Simulation summary

Task: estimate the DFT-PBEsol result for Ir$_5$RhSn$_8$ in P1, #1.
Answer: mean distance from Ir to its 8 nearest neighbours 2.748 Å

Q: What does DFT-r2SCAN give for Nb$_8$Mo$_6$IrRu in Fmmm, #69?
A: The mean distance from Ir to its 8 nearest neighbours is 2.784 Å.

Q: What does DFT-r2SCAN give for Sc6IrRh3Cu2 in Cm?
A: The mean distance from Ir to its 8 nearest neighbours is 2.788 Å and the mean distance from Rh to its 8 nearest neighbours is 2.791 Å.